| Formula | Symmetry | Functional | ΔE<sub>f</sub> [eV per atom] |
|---|---|---|---|
| ZnBe2Se3 | Cc | r2SCAN | -0.90 |
| ZrV3O9 | P-1 | r2SCAN+U | -2.67 |
| Zn<sub>15</sub>RuO<sub>12</sub>S<sub>4</sub> | Cm, #8 | r2SCAN | -1.29 |
| MgAuZn<sub>2</sub> | Cmcm, #63 | r2SCAN | -0.28 |
| olivine Cd<sub>2</sub>GeO<sub>4</sub> | - | HSEsol | -1.47 |
| BiSbS3 | Pnma | r2SCAN+D4 | -0.38 |
| CaY | R-3m, #166 | r2SCAN | 0.04 |
| Ca<sub>7</sub>CoZr<sub>12</sub>O<sub>32</sub> | Cm, #8 | r2SCAN | -3.45 |
| CaLaPt | Pnma | r2SCAN | -0.85 |
| CaV<sub>2</sub>O<sub>5</sub> | Pmmn, #59 | HSE06 | -2.87 |
| Ti<sub>2</sub>VPt<sub>5</sub> | Ibam, #72 | r2SCAN | -0.89 |
| Na3TlAg2O6 | C2/m | r2SCAN+rVV10 | -0.94 |